DFT results

At the DFT-r2SCAN level, H_i near the a-HfO₂/a-InGa₃Zn₂O₈ interface (1.9 Å into the amorphous InGa3Zn2O8 from interface 2, bonded to 1 O at charge +1, bonded to 1 In at charge -1) (remark: one site in one model; shallow levels aren't counted; includes a wider rearrangement of the stack) shows a stable charge state across the a-InGa₃Zn₂O₈ band gap of 1 e. At the DFT-HSE06 level, magnesium on the gallium site with added hydrogen near the interface of a-Al₂O₃ on a-InGa₃Zn₂O₈ (2.3 Å into the amorphous InGa3Zn2O8 from interface 1) (remark: one site in one model; shallow levels aren't counted) shows a stable charge state across the a-InGa₃Zn₂O₈ band gap of 0.00 e.